[r²SCAN] AlLaSeTe (Pm), 1/1 SL: mean Te NN distance = 2.669 Å, mean Se NN distance = 2.578 Å